Calculated properties

With r2SCAN, we obtain for the O–vacancy complex in aluminum (space group Fm-3m) (O in 3-fold Al coordination) an O vibrational energy ħω (lowest of three modes, frozen host lattice) of 39 meV, an O LVM energy (middle of 3 modes, fixed host) of 69 meV and an energy of the highest of the three local vibrational modes of O in a frozen host lattice of 69 meV.
With RPBE on r²SCAN geometries, we obtain for P-for-W substitution in amorphous W2N (mean across local environments, one per site) (remark: not checked against measurements; a learned potential made the glass; some hops differ from the host atom's; sites were chosen for an easy hop of the host's atom) an impurity–vacancy binding energy with a neighboring V_W (positive values mean attraction) of 0.41 eV.
With r²SCAN+rVV10, we obtain for a surface Ga atom (bonded to 3 As, and to O of the adsorbate; 0.5 Å below the adsorbate-free surface's top heavy atom; one of 2 alike) beside reacted O3 (split into O2 (on As and Ga) and O (on Ga)) on clean (110)-oriented GaAs surface (adsorbate coverage of 0.74 per nm²) (remark: other products may be lower) a length of the shortest gallium–arsenic bond of 2.47 Å, a longest Ga–As bond length of 2.58 Å and a Ga(surface)-O(adsorbate) bond distance of 2.03 Å.
With r²SCAN+rVV10, we obtain for the reaction O-H* + Ru(dmpd)2 → O-Ru(dmpd)* + Hdmpd (Ru(dmpd)2 = bis(2,4-dimethylpentadienyl)ruthenium) at a full inhibitor layer of (dimethylamino)trimethylsilane (bound by SiMe3(NMe2) + H* → SiC3H9* + C2H7N; 2.8 per nm²), less one molecule per cell, on a-SiO2 slab with 4.1 surface OH per nm² (in-plane cell area 1.45 nm²) (remark: one patch of a glass that a learned potential made; the slab has a lower form) a transition-state Bader charge of the reacting O atom of -1.55 e, a transition-state Bader charge of the reacting H atom of 0.13 e, a transition-state Bader charge of the reacting Ru atom of 0.85 e and a transition-state Bader charge of the reacting C atom of -0.05 e.
Calculations on the gas-phase ion-pair formation e⁻ + AlPhCl2 → AlPhCl⁺ + Cl⁻ + e⁻ with B2GP-PLYP-D3(BJ)//ωB97X-D3(BJ) (remark: not checked against measurements) yield a thermochemical onset at 0 K of 8.32 eV.
With PBEsol ΔSCF on HSE06 geometries, we obtain for a Si atom (bonded to 1 H at 1.47 Å and 3 O at 1.61 to 1.66 Å; bonded to the added H; 1.6 Å into the amorphous SiO2 from the interface) at an O vacancy with added 2 H (charge +2; 1.0 Å into the amorphous SiO2 from the interface) in a stack of all-amorphous SiO2-on-InGaZnO4 stack (remark: atoms' shifts narrowly missed their lab check; one small model of the interface; includes a wider rearrangement of the stack; the frozen core made Si's shifts 12% too large in test molecules) a Si 2p binding energy shift relative to the average inside the defect-free amorphous SiO2 of -0.42 eV, a Si 2p initial-state shift with respect to the average binding energy in the interior of the amorphous SiO2 without the defect of -0.03 eV and a final-state term in ΔE_B(Si 2p), taking the interior mean of the defect-free amorphous SiO2 as zero of -0.39 eV.
With transition-state theory on RPBE//r²SCAN+rVV10, we obtain for the etch step CHF3(g) → CF2 (near the surface, with no covalent bond to it) + F (on 1 Al) + H (on 1 N) (CHF3 breaking its C-F bond) on bare AlN(10-10) (0.93 nm² cell) (remark: not checked against measurements) a log10 reaction rate (s⁻¹ per free site, from gas, 1 Torr, 250 °C) of 1.1 and a log10 reaction rate (s⁻¹ per free site, from gas, 1 Torr, 600 °C) of 1.7.
Calculations on an unsupported nanowire of diameter 0.47 nm with its axis along [10-10], made of ruthenium metal (space group P6_3/mmc) (periodic cell containing 6 atoms) with RPBE on rescaled r²SCAN geometries yield a maximum magnetic moment per atomic site of 0.79 μB, an algebraically smallest magnetic moment on any atom (largest moment defined as positive) of 0.02 μB and a summed site magnetic moments Σm_i per 6-atom cell of 3.20 μB.
Calculations on Mn-for-Ti substitution at the coherent TiSi2(C54)(001)/O-terminated SiO2(α-quartz)(0001) interface (solute density one per 0.59 nm², 1:1 coincidence cell, 0.1° rotation, SiO2 strained by -2.9% and -3.4%, cell setting with a shortest and c longest) with r2SCAN (remark: not checked against measurements; an idealized interface, with no sites tried inside the SiO2) yield a segregation energy at the most stable site, relative to a substitutional site in bulk TiSi2 (negative = favorable segregation) of -0.46 eV.
With a collision-limit estimate on ωB97M-V//PBE0-D3(BJ), we obtain for the gas-phase reaction Si(CH2Ph)F3 → SiF3 + CH2Ph (remark: not checked against measurements) a log₁₀ of the upper-bound high-pressure-limit rate coefficient in s⁻¹ at 200 °C of -21.8, a log₁₀ of the upper-bound high-pressure-limit rate coefficient in s⁻¹ at 300 °C of -14.6 and a log₁₀ of the upper-bound high-pressure-limit rate coefficient in s⁻¹ at 400 °C of -9.5.
With r²SCAN+rVV10, we obtain for the band of the bend of OH bonded to two Hf (the 2nd highest in wavenumber of 5 such; one mode per cell) at the reacting site after the step O-H* + HfCl4 → O-HfCl3* + HCl on (001) facet of monoclinic HfO2 hydroxylated to 7.6 bridging OH sites per nm² (1.1 nm² per periodic cell) (remark: not checked against measurements; the product may have lower forms) a surface-normal component of the infrared intensity per cell of 0.9 km/mol.
With LAK on r²SCAN geometries, we obtain for an O atom (bonded to 1 In and 2 Ga; 2.65 Å from the defect) at an O vacancy holding one H (charge +1; as H on metal; the missing O was bonded to 1 In, 1 Ga and 1 Zn; nearest metals Ga at 2.0 Å, In at 2.1 Å, Zn at 2.7 Å, In at 3.1 Å and Ga at 3.4 Å) in non-crystalline InGaZnO4 formed by cooling at 270 kelvin per picosecond (remark: such values missed their lab check; a learned potential made the glass) a C_Q (e²qQ/h) of ¹⁷O of 5.36 MHz.
With r2SCAN, we obtain for one H substituting for O in amorphous In-Ga-Zn oxide (In:Ga:Zn = 1:3:6) (charge state 0, H bonded to two Zn atoms (1.66 and 1.76 Å), closest O 2.67 Å away from H) (remark: a learned potential made the glass) a Q_B(H) of -0.45 e.
Calculations on Zr_Mo in 2H-molybdenum diselenide (space group P6_3/mmc) with HSE06 yield a 0–0 transition energy for hole capture starting from charge state -2 of 0.71 eV, a relaxation energy for hole capture in charge state -2 of 0.04 eV, a luminescence band maximum for radiative capture of a hole by the defect with charge -2 of 0.67 eV and a spectral width of the emission at room temperature (h⁺ capture, initial q = -2) of 0.11 eV.
Calculations on surface-bound SiCl4 on (210)-oriented TiSi (silicon termination, axial lengths b < c < a) with optB88-vdW//rev-vdW-DF2 (remark: the same calculation in rev-vdW-DF2 missed its lab check) yield an adsorption energy E_ads (negative = bound) of -0.66 eV and a formation energy relative to HCl(g), SiH4(g) and H2(g) of -3.92 eV.
Calculations on a Ga atom (neighbours O at 1.86, 1.86 and 1.87 Å; nearest metal Zn at 2.96 Å; 1.63 Å from the defect) with the most spin in its sphere at an O vacancy (charge +1; the missing O was bonded to 2 Ga and 1 Zn; nearest metals Ga at 1.6 Å, Zn at 2.0 Å, Ga at 2.9 Å, Zn at 3.0 Å and Ga at 3.4 Å) in gallium zinc oxide (amorphous, 1 Ga per 5 Zn) with r2SCAN (remark: not checked against measurements; a learned potential made the glass; this method's Ga and In couplings were 30 to 70% too small in two measured radicals; the isotropic part lacks core polarization; this form is never the stable one in HSE06) yield a ⁶⁹Ga isotropic hyperfine coupling constant of 1926 MHz, a ⁶⁹Ga hyperfine tensor principal component with the smallest absolute value of 1856 MHz, an intermediate-magnitude principal value of the ⁶⁹Ga hyperfine tensor of 1859 MHz and a ⁶⁹Ga hyperfine tensor eigenvalue of greatest magnitude of 2065 MHz.